Calculated properties

Compound, System, Functional, Remark, Result
adsorbed CH3 on Ru(0001) with preadsorbed O at 11.8 atoms/nm², 1.02 nm² cell, RPBE//rev-vdW-DF2, the same calculation in rev-vdW-DF2 missed its lab check on clean surfaces, adsorption energy E_ads (negative = bound) -0.94 eV; coverage-induced change in adsorption energy from the clean surface (positive if weaker) 0.85 eV
"CH4 on F-terminated Si(111), all top-layer Si dangling bonds capped by F", "coverage 0.87 per nm², intact", ωB97M-V//r²SCAN+rVV10, not checked against measurements; an idealized termination, adsorption energy (negative if bound) -0.09 eV
AlCl on the (100) surface of rhodium, -, r²SCAN+rVV10//rev-vdW-DF2, the same calculation in rev-vdW-DF2 missed its lab check, "adsorption energy E_ads (negative = bound) -4.38 eV; formation energy relative to Al(s), HCl(g) and H2(g) -3.62 eV"
Ir(Me-amd)(CO)2 adsorbed on Ir(111) precovered with 7.4 O per nm², "1.61 nm² cell, Me-amd: N,N'-dimethylacetamidinate", r²SCAN+rVV10//rev-vdW-DF2, the same calculation in rev-vdW-DF2 missed its lab check on clean surfaces, adsorption energy E_ads (negative = bound) -3.00 eV; coverage-induced change in adsorption energy from the clean surface (positive if weaker) 0.96 eV
adsorbed Cl atom on the Si-terminated NiSi2(111) surface precovered with 6.1 I atoms/nm², 1.15 nm² cell, optB88-vdW//rev-vdW-DF2, the same calculation in rev-vdW-DF2 missed its lab check on clean surfaces, adsorption energy E_ads (negative = bound) -3.26 eV; coverage-induced change in adsorption energy from the clean surface (positive if weaker) 0.31 eV
atomic Cl adsorbed on Si-terminated CoSi2(111) precovered with 3.4 (EtCp) per nm², 1.49 nm² cell, optB88-vdW//rev-vdW-DF2, the same calculation in rev-vdW-DF2 missed its lab check on clean surfaces; the layer rearranges into a lower form than its reference, adsorption energy E_ads (negative = bound) -2.94 eV
BF3 on fluorinated cubic bixbyite In2O3(111) with F_br at 3.4 nm⁻², "coverage 0.56 per nm², intact", rev-vdW-DF2//r²SCAN+rVV10, not checked against measurements, adsorption energy (negative if bound) -1.39 eV
"SiF4 adsorbed on hydroxylated monoclinic HfO2(001), with 7.6 bridging OH per nm²", "coverage 0.95 per nm², intact", RPBE-D3//r²SCAN+rVV10, not checked against measurements, adsorption energy (negative if bound) -0.85 eV
Mo(N(CH3)2)4* on Mo(321) with a preadsorbed H coverage of 10.8 nm⁻², 1.67 nm² cell, RPBE//rev-vdW-DF2, the same calculation in rev-vdW-DF2 missed its lab check on clean surfaces, adsorption energy E_ads (negative = bound) 0.42 eV
HiPr-amd adsorbed on Al/Cu-terminated θ-CuAl2(101), "HiPr-amd: N,N'-diisopropylacetamidine", RPBE//rev-vdW-DF2, the same calculation in rev-vdW-DF2 missed its lab check, "adsorption energy E_ads (negative = bound) -0.20 eV; formation energy relative to CH4(g), NH3(g) and H2(g) 8.05 eV"
SiMe3(OMe) adsorbed on bare monoclinic ZrO2(-111), "coverage 0.75 per nm², intact", ωB97M-V//r²SCAN+rVV10, "not checked against measurements; at best metastable, as a reacted form is lower in r2SCAN+rVV10", adsorption energy (negative if bound) -1.41 eV
AlH2(N(CH3)2) adsorbed on Al/Cu-terminated η2-CuAl(001) (axes b < c < a), -, optB88-vdW//rev-vdW-DF2, the same calculation in rev-vdW-DF2 missed its lab check, "adsorption energy E_ads (negative = bound) -2.63 eV; formation energy taking Al(s), CH4(g), NH3(g) and H2(g) as the reference states -0.48 eV"
SiH2(NHtBu)2 adsorbed on bare Cu2O(111), "coverage 0.81 per nm², intact", r²SCAN+rVV10, "not checked against measurements; at best metastable, as a reacted form is lower in r2SCAN+rVV10", adsorption energy (negative if bound) -2.07 eV
AlH(CH3)2 adsorbed on Al-terminated RuAl(100) precovered with 1.9 dmbd per nm², "1.61 nm² cell, dmbd: 2,3-dimethylbutadiene", optB88-vdW//rev-vdW-DF2, the same calculation in rev-vdW-DF2 missed its lab check on clean surfaces, adsorption energy E_ads (negative = bound) -1.80 eV
OH-adsorbed fluorinated α-Al2O3(1-102) slab with 8.2 terminal and 8.2 bridging F per nm², "coverage 0.82 per nm², intact", r²SCAN+rVV10, "not checked against measurements; the gap nearly closes, so it's sensitive to the cell and method; the surface is metastable, as it has a lower form; a bond of the surface opens", adsorption energy (negative if bound) -1.68 eV
HBr adsorbed on Al-terminated D023-ZrAl3(110), -, optB88-vdW//rev-vdW-DF2, the same calculation in rev-vdW-DF2 missed its lab check, adsorption energy E_ads (negative = bound) -0.33 eV
hexafluorobutadiene adsorbed on bare In0.5Ga0.5As(110), "coverage 0.69 per nm², intact", HSE06-D3//r²SCAN+rVV10, the same calculation in r2SCAN+rVV10 missed its lab check; the alloy is an ordered stand-in, adsorption energy (negative if bound) -1.15 eV
ZrCl4 adsorbed on AlN(0001) with 3/4 ML F (three F per four top Al atoms), "coverage 1.00 per nm², intact", ωB97M-V//r²SCAN+rVV10, not checked against measurements; the slab has an unscreened polarization field; a bond of the surface opens, adsorption energy (negative if bound) -3.40 eV
"SiMe3Cl adsorbed on bare tetragonal SrTiO3(001), TiO2-ended", "coverage 0.83 per nm², intact", rev-vdW-DF2//r²SCAN+rVV10, "not checked against measurements; the real surface's reconstruction is left out; at best metastable, as a reacted form is lower in r2SCAN+rVV10", adsorption energy (negative if bound) -0.65 eV
"ZrCp(NMe2)3 adsorbed on fluorinated anatase TiO2(101), with 5.2 terminal F and 5.2 bridging F per nm²", "coverage 0.86 per nm², intact", RPBE-D3//r²SCAN+rVV10, "not checked against measurements; its spin isn't that in which it was relaxed; the gap nearly closes, so it's sensitive to the cell and method", adsorption energy (negative if bound) -1.57 eV
"TaCl5 on H-terminated 4H-SiC(0001), all top-layer Si dangling bonds capped by H", "coverage 1.02 per nm², intact", r²SCAN+rVV10, not checked against measurements, adsorption energy (negative if bound) -0.34 eV
MoO2Cl2 on an initially clean (110) surface of GaSb, "coverage 0.63 per nm², intact", rev-vdW-DF2//r²SCAN+rVV10, the same calculation in r2SCAN+rVV10 missed its lab check, adsorption energy (negative if bound) -1.13 eV
HNMe2 adsorbed on α-cristobalite SiO2(101) with 4.9 OCH3 per nm², "coverage 0.61 per nm², intact", r²SCAN+rVV10, "not checked against measurements; distant slab atoms move, so it may depend on the cell's size", adsorption energy (negative if bound) -0.41 eV
"Al(C2H5)3/Al3Sc(111) (Al/Sc termination, acac precoverage 2.5 × 10¹⁴ cm⁻²)", "2.03 nm² cell, acac: acetylacetonate", optB88-vdW//rev-vdW-DF2, the same calculation in rev-vdW-DF2 missed its lab check on clean surfaces, adsorption energy E_ads (negative = bound) -1.41 eV
SiH3CH3 adsorbed on Co/Si-terminated CoSi(100) precovered with 0.6 iPr-dad per nm², "1.56 nm² cell, iPr-dad: 1,4-diisopropyl-1,4-diazabutadiene", optB88-vdW//rev-vdW-DF2, the same calculation in rev-vdW-DF2 missed its lab check on clean surfaces; an adsorbed state may be short-lived; it may split as it lands, adsorption energy E_ads (negative = bound) -1.21 eV
adsorbed CH3 on the Al-terminated γ-phase TiAl(110) slab with a preadsorbed Br coverage of 7.3 nm⁻², 1.37 nm² cell, rev-vdW-DF2, this method missed its lab check on clean surfaces; the surface itself rearranges; an adsorbed state may be short-lived; the layer has a lower arrangement that the search missed; may include a further rebuilding of the surface, adsorption energy E_ads (negative = bound) -2.31 eV
"EtOH adsorbed on GaN(0001), with three F for every four top Ga atoms", "coverage 0.95 per nm², intact", RPBE-D3//r²SCAN+rVV10, not checked against measurements; the slab has an unscreened polarization field; a bond of the surface opens, adsorption energy (negative if bound) -1.81 eV
Al(CH3)2Cl adsorbed on an aluminum-terminated Al3Ti(110) slab precovered with 17.9 titanium atoms per nm², 1.4 nm² cell, rev-vdW-DF2, this method missed its lab check on clean surfaces; the program warned about an electronic state; an adsorbate has partly split; an adsorbed state may be short-lived; it may split as it lands, adsorption energy E_ads (negative = bound) -3.78 eV
"SiMe3Cl adsorbed on GaAs(100)-(2×2), ending in As-S pairs", "coverage 0.78 per nm², intact", HSE06-D3//r²SCAN+rVV10, not checked against measurements, adsorption energy (negative if bound) -0.76 eV
MoOBr adsorbed on a silicon-terminated Mo3Si(110) slab precovered with 11.8 oxygen atoms per nm², 1.35 nm² cell, RPBE//rev-vdW-DF2, "the same calculation in rev-vdW-DF2 missed its lab check on clean surfaces; the surface itself rearranges; the layer rearranges into a higher form than its reference, and a lower one may exist; the layer has a lower arrangement that the search missed", adsorption energy E_ads (negative = bound) -3.06 eV; coverage-induced change in adsorption energy from the clean surface (positive if weaker) 0.92 eV
"GaMe3 adsorbed on Ge(100)-(2×1), with one SH and one H on each dimer, and every SH on the same side of the row", "coverage 0.78 per nm², intact", HSE06-D3//r²SCAN+rVV10, "not checked against measurements; at best metastable, as a reacted form is lower in r2SCAN+rVV10", adsorption energy (negative if bound) -0.69 eV
NH2 adsorbed on β-Si3N4(10-10) with 4.5 NH2 and 4.5 NH per nm², "coverage 0.76 per nm², intact", ωB97M-V//r²SCAN+rVV10, not checked against measurements, adsorption energy (negative if bound) -0.37 eV